First-principles data

When a Si atom (in C4H12NSi; bonded to N and 2 C, and to O of the surface) of the adsorbed product of the step O-H* + SiMe2(NMe2)2 → O-SiMe2(NMe2)* + HNMe2 on OH-terminated amorphous SiO₂ (4.1 OH nm⁻²) (θ = 0.69 nm⁻²) is calculated with r2SCAN ΔSCF on r2SCAN+rVV10 geometries (remark: its lab check passed, but had no case like this; one small patch, and a learned potential made the glass; the surface is metastable, as it has a lower form; the product may have lower forms), the EB(Si 2p3/2) (adsorbate-free surface E_vac = 0, calibrated to one experimental line) is 107.15 eV, the XPS chemical shift of Si 2p3/2 from the substrate component is -1.71 eV, the initial-state component of the Si 2p3/2 binding energy shift with respect to the substrate line is -1.53 eV and the final-state term of ΔEB(Si 2p3/2) relative to the substrate peak is -0.18 eV.

We ran HSE06 ΔSCF on r2SCAN+rVV10 geometries on a surface Si atom (bonded to 3 Si, and to O of the adsorbate; 1.9 Å below the adsorbate-free surface's top heavy atom; one of 2 alike) beside reacted Hf(OMe)4 (turned into C4H12Cl2HfO4 (with Cl2 from the slab, on Si)) on Si(100)-(2×1), with one Cl on each dimer atom (coverage 0.85 per nm²) (remark: its lab check passed, but had no case like this; other products may be lower) and found that its EB(Si 2p3/2) (adsorbate-free surface E_vac = 0, calibrated to one experimental line) is 106.10 eV and its XPS chemical shift of Si 2p3/2 from the substrate component is 1.03 eV.